Simulation summary

With r2SCAN meta-GGA, we obtain for Ni₆CoHf₂ (C2/m, #12) a sizes of spin moments (with spin-orbit coupling, Co) of 1.44 μB and a net spin moment (with spin-orbit coupling) of 2.28 μB per formula unit. With r2SCAN meta-GGA, we obtain for Pu₂GaBa₃O₉ (P3̄m1, #164) a sizes of spin moments (with spin-orbit coupling, Pu) of 2.94 μB and a net spin moment (with spin-orbit coupling) of 6.66 μB per formula unit. Calculations on Sc₂CeI₆ (C2/m, #12) with r2SCAN+rVV10 yield a sizes of spin moments (with spin-orbit coupling, Ce) of 1.48 μB and a sizes of spin moments (with spin-orbit coupling, Sc) of 0.56 μB. Calculations on VPaAlO₆ (P312, #149) with r2SCAN meta-GGA yield a sizes of spin moments (with spin-orbit coupling, V) of 0.76 μB and a net spin moment (with spin-orbit coupling) of 1.00 μB per formula unit. With r2SCAN+U, we obtain for PuFr₂Br₆ (Fm3̄m, #225) a sizes of spin moments (with spin-orbit coupling, Pu) of 3.83 μB. With r2SCAN+rVV10, we obtain for GaBa₃I₂ (C2/m, #12) a sizes of spin moments (with spin-orbit coupling, Ga) of 0.30 μB. With r2SCAN+rVV10, we obtain for ULaRb₂Se₄ (P2/m, #10) a sizes of spin moments (with spin-orbit coupling, U) of 2.56 μB. With r2SCAN+U, we obtain for AcPaMo2O8 (I-4) a sizes of spin moments (with spin-orbit coupling, Pa) of 0.15 μB, a sizes of spin moments (with spin-orbit coupling, Mo) of 1.03 μB and a net spin moment (with spin-orbit coupling) of 3.99 μB per formula unit.